Calculated properties

| formula | system | method | remark | result |
|---|---|---|---|---|
| single Re adatom on clean AlN(10$\bar{1}$0) | - | r2SCAN+rVV10 | this method missed its lab check on metal adatoms; functionals disagree on its spin | E$_{ad}$, free-atom reference (negative for exothermic adsorption) -2.735 eV |
| substitutional Ge on the Ta site in amorphous TaB$_{2}$ | site average | r2SCAN | a learned potential made the glass | Bader charge of Ge 0.39 e; atoms-in-molecules (AIM) volume of Ge 13.1 Å^3; m_Ge 0 μ_B; shortest interatomic distance from Ge 2.12 Å |
| monoclinic hafnium oxide | pair made of a Li interstitial and Sc incorporated on the Hf sublattice, charge +1, spin 1/2, about C1 symmetry, nucleus: O with 3 Hf at 2.04 to 2.16 Å, 2.73 Å from the atom with the most spin | DD-PBE0 on HSE06 geometries | the sign means little, as η is near 1 | quadrupolar coupling constant χ of oxygen-17 1.03 MHz |
| unsupported 6-cation-layer Hf$_{0.5}$Zr$_{0.5}$O$_{2}$ (100) slab cleaved from the centrosymmetric orthorhombic Pbcn phase | bare slab biaxially strained by -3%, Hf and Zr on alternating cation planes, indices based on a 4.9 × 5.7 × 5.2 Å unit cell | HSE06 on r2SCAN+rVV10 geometries | this method missed its lab check; it may have no barrier to the lower form; only metastable; the k-mesh can miss a band edge | ionization energy from the bulk VBM at the surface with the higher vacuum level 8.81 eV; bulk-based ionization potential (IP) of the surface with lower E$_{vac}$ 8.54 eV |
| (101)-oriented α-cristobalite SiO$_{2}$ with 4.9 single surface silanol groups per square nanometer | etch step (*NH)SiF(CH3)2 + HF(g) + NH3(g) → *NH2 + NH3(g) + SiF2(CH3)2(g) (HF breaking the last Si-N back bond, with NH3 as the proton's relay), lateral cell size: 1.63 nm² | HSE06-D3(BJ)//r2SCAN+rVV10 with a CCSD(T) cluster correction | not checked against measurements | net energy change from isolated reactants to isolated products -0.50 eV; reaction energy before product desorption (relative to isolated reactants) -1.20 eV; energy to remove the two co-adsorbed product molecules to the gas phase 0.70 eV |
| tetragonal P42/nmc HfO$_{2}$ (100) film sandwiched between Rh(110) electrodes under short-circuit conditions | single-domain abrupt model, 8 cation planes, clamped to the polar phase's lattice, pseudocubic indices, fourfold axis in-plane along the polar phase's long axis, fcc Rh strained to the film | RPBE on r2SCAN+rVV10 geometries | not checked against measurements | out-of-plane E-field magnitude inside the film 0.9 MV/cm |
| reaction EtCpH* → (EtCp)* + H* on Al-terminated NiAl(100) | EtCpH: 1-ethylcyclopentadiene | rev-vdW-DF2 | - | TS C···H distance (bond cleavage) 1.66 Å; TS imaginary mode frequency with a frozen slab (absolute value) 636 1/cm; Bader charge on the adsorbate in the transition state (net) -1.54 e; ZPVE correction to the forward barrier height -0.12 eV |
| amorphous Ga-Zn oxide (Ga:Zn = 1:2) | Zn atom (bonded to 4 O; 2.86 Å from the defect) at interstitial H (charge -1; as H on metal; nearest metals Ga at 1.6 Å, Zn at 2.9 Å, Zn at 3.1 Å, Ga at 3.2 Å and Zn at 3.4 Å) | HSE06 on r2SCAN geometries | such values missed their lab check; a learned potential made the glass; usually not the lowest form at this charge | QCC C_Q for Zn-67 23.4 MHz |
| Sn_3 cluster on a 1T-PtSe$_{2}$ monolayer | lowest-energy structure found, unreacted with the surface | PBEsol | the same calculation in r2SCAN+rVV10 missed its lab check; the program warned about an electronic state | per-atom atomisation energy of the adsorbed cluster into gas-phase atoms, leaving the clean slab 2.67 eV |
| amorphous In-Ga oxide (In:Ga = 3:1) | In atom (bonded to 6 O at 2.13 to 2.33 Å) (the lower in coupling of 2 such), defect-free, quenched sample 6 | r2SCAN | such values missed their lab check, which had only other elements; a learned potential made the glass | C_Q(¹¹⁵In) -170 MHz; quadrupolar asymmetry parameter η$_{Q}$ 0.79 |
| wurtzite ZnO(10$\bar{1}$0) fluorinated to 11.9 F/nm² | I atom (in H2ISi; bonded to Si) of reacted SiH2I2 (split into FH2ISi (with F from the slab, with no bond to the surface) and I (on Zn)), areal coverage of 0.75 per square nanometer | HSE06 ΔSCF on r2SCAN+rVV10 geometries | not checked against measurements; the surface is metastable, as it has a lower form; other products may be lower | I 3d5/2 BE shift (reference: I attached to Si in SiH$_{2}$I$_{2}$ vapor) -0.26 eV |
| β-Si$_{3}$N$_{4}$(0001) functionalized with NH$_{2}$ at 6.0/nm² and NH at 6.0/nm² | band of the antisymmetric C-H stretch of CH3 bonded to N (the lower in wavenumber of 2 such; 2 modes per cell) at the reacting site before the step N-Hf(NH2)(NEtMe)2* + NH3 → N-Hf(NH2)2(NEtMe)* + HNEtMe (earlier: Hf(NEtMe)4 binds at N-H and loses NEtMe as HNEtMe, then NH3 replaces the grafted group's NEtMe with NH2, releasing HNEtMe), slab model with a cell area of 1.5 nm² | PBEsol | - | average bond length for the stretching mode 1.114 Å |